DFT results

[DFT (PBEsol)] LaF3 in P63/mmc: calculated energy band gap = 6.19 eV; vs lab value: LaF3 (P-3c1): band gap 9.7 eV
[r2SCAN+D3(BJ)] Ga5InTe3Se3 in Cm, biaxially strained by +1% in the (001) plane: maximum distance from Te to its first-shell neighbors = 2.824 Å, lattice strain perpendicular to the (001) planes = -0.175 %
[DFT (PBEsol)] GaAlPAs in Pmm2, +1.5% biaxial strain in the (100) plane: volume per atom = 22.0 Å³ per atom
[vdW-DF-cx] ZnZr4Hf in P4/mmm, biaxially strained by -1.5% in the (100) plane: density of electronic states g(E) within roughly 0.2 eV on either side of the Fermi level = 1.288 states/eV per atom
[DFT-LDA] KRb3Li4Te4 in I4mm, -0.5% biaxial strain in the (001) plane: volume per atom = 29.0 Å³ per atom
[AM05+SOC] Re3Si in Fm-3m: calculated energy band gap = 0.00 eV
[r2SCAN meta-GGA] Mo6Nb in Fmmm: calculated energy band gap = 0.00 eV
[BEEF-vdW] Tl4Sb3PS4 in Cm: calculated energy band gap = 0.00 eV
[N12] epsilon-FeSi, biaxially strained by -3% in the (110) plane: volume per atom = 10.5 Å³ per atom
[HSE06 hybrid DFT] monoclinic Cu2GeS3, +2.25% shear, axes [001] and [010]: average nearest-neighbor distance ⟨d_NN⟩ = 2.244 Å, smallest first-neighbour distance of germanium = 2.185 Å, maximum distance from Ge to its first-shell neighbors = 2.330 Å
[optB88-vdW] InGaMgO4 in R3m, -1.6% biaxial strain in the (0001) plane: volume per atom = 12.0 Å³ per atom
[rMS-RPBEl] NiCo2Ir12 in I4/m: calculated energy band gap = 0.00 eV